First-principles data

* alpha-quartz germanium oxide (space group P3121, #152), substitutional hafnium on the germanium site, charge 0, atom: Ge with 4 O at 1.73 to 1.76 Å, 3.3 Å from the defect: HSE06 ΔSCF on r2SCAN geometries (remark: such values missed their lab check) Ge 2p BE shift vs. pristine crystal -0.20 eV
* diamond-cubic germanium (space group Fd-3m, #227), palladium on a lattice site, at the measured lattice, charge 0, atom: Ge with 1 Pd at 2.41 Å and 3 Ge at 2.45 to 2.48 Å, 2.4 Å from the defect: HSE06 ΔSCF on r2SCAN geometries (remark: such values missed their lab check; the ground state's spin is unsure; one k-point can split like atoms by about 0.3 eV; less sure, as charge may have moved towards the hole) Ge 2p BE shift vs. pristine crystal -0.08 eV
* cubic Y2O3 (space group Ia-3), Ca on Y's site next to Ge on Y's site, charge 0, on the Y site with 6 O at 2.25 to 2.33 Å, atom: Ge with 4 O at 1.80 to 1.82 Å, part of the defect: PBEsol ΔSCF on r2SCAN geometries (remark: such values missed their lab check) Ge 2p BE shift referenced to the germanium-on-yttrium defect with charge +1 -0.27 eV
* GeO2 on (001)-oriented Ge, Ge atom (bonded to 4 Ge at 2.45 to 2.78 Å; 4.4 Å from the defect's centre; 5.2 Å into the Ge from the interface) at interstitial H (charge -1; 7.8 Å into the Ge from the interface) in a stack: HSE06 ΔSCF (remark: atoms' shifts narrowly missed their lab check; one small model of the interface) Ge 2p binding energy minus its mean over interior atoms of the germanium without the defect -0.80 eV